{"formula": "Sr₂TaO₄", "sg": "I4/mmm, No. 139", "case": "neutral native Ta interstitial, 35-atom cell, μi = μi(pure element)", "xc": "HSE06 hybrid DFT", "remark": "doubtful: it includes the strain energy of another functional's geometry", "formation energy [eV]": 5.89}
{"formula": "ordered W₀.₆Mo₀.₄", "sg": "R-3m, No. 166", "case": "(0001) slab, film thickness 4.5 Å", "xc": "GGA-PBEsol", "average DOS within approximately ±0.2 eV of the Fermi level [states/eV per atom]": 0.882}
{"formula": "BaSr₂In₃", "sg": "P4/mmm, No. 123", "case": "(1 1 0) slab, film thickness 8.6 Å", "xc": "optB88-vdW", "average DOS within approximately ±0.2 eV of the Fermi level [states/eV per atom]": 0.932}
{"formula": "C15 TiCo₂", "sg": "Fd-3m, No. 227", "case": "substitutional Ta on the Co site, site fraction 1/16", "xc": "HSE06 hybrid DFT", "average DOS within approximately ±0.4 eV of the Fermi level [states/eV per atom]": 0.836}
{"formula": "Sr2LaMn2O7", "sg": "I4/mmm", "measured": "a = 3.874 Å", "xc": "r2SCAN meta-GGA", "length of lattice vector a [Å]": 3.861, "lattice parameter c [Å]": 20.03}
{"formula": "CoSeS", "sg": "P2₁3, No. 198", "xc": "PBEsol+SOC", "average DOS within approximately ±0.4 eV of the Fermi level [states/eV per atom]": 0.763}
{"formula": "Sr₂SnS₃", "sg": "C2/c, No. 15", "case": "(0 0 1) slab, film thickness 7.9 Å", "xc": "GGA-PBEsol", "ionisation energy [eV]": 3.69}
{"formula": "Sc₃HfC₂Sb₂", "sg": "P3m1, No. 156", "xc": "MS-B86bl", "average DOS within approximately ±0.4 eV of the Fermi level [states/eV per atom]": 0.424}